Task: estimate the r2SCAN+rVV10 result for Na2NpGeTe4 (space group P2/m).
Answer: electron occupation of the 5s subshell per tellurium atom 1.7, centroid of the occupied Te 5s PDOS (E_VBM = 0) -10.52 eV, electron occupation of the 5p subshell per tellurium atom 4.5 and centroid of the occupied Te 5p PDOS (E_VBM = 0) -1.96 eV

Task: estimate the r2SCAN+U result for Sc2Cu2Ge4O13 (space group P2_1/m).
Answer: electron occupation of the 4p subshell per germanium atom 1.0, centroid of the occupied Ge 4p PDOS (E_VBM = 0) -4.34 eV, electron occupation of the 2p subshell per oxygen atom 5.0 and centroid of the occupied O 2p PDOS (E_VBM = 0) -2.65 eV

Task: estimate the r2SCAN result for Ru6WV5 (space group P2/m).
Answer: electron occupation of the 3d subshell per vanadium atom 3.8, vanadium 3d band centre (filled states only, Fermi level at zero) -2.43 eV, electron occupation of the 5d subshell per tungsten atom 4.9, tungsten 5d band centre (filled states only, Fermi level at zero) -3.14 eV, electron occupation of the 4d subshell per ruthenium atom 7.3 and ruthenium 4d band centre (filled states only, Fermi level at zero) -3.17 eV

Q: What does r2SCAN give for Y6Co2Au (space group Immm)?
A: The electron occupation of the 4d subshell per yttrium atom is 2.1, the yttrium 4d band centre (filled states only, Fermi level at zero) is -1.44 eV, the electron occupation of the 3d subshell per cobalt atom is 7.9, the cobalt 3d band centre (filled states only, Fermi level at zero) is -1.78 eV, the electron occupation of the 5d subshell per gold atom is 9.5 and the gold 5d band centre (filled states only, Fermi level at zero) is -4.87 eV.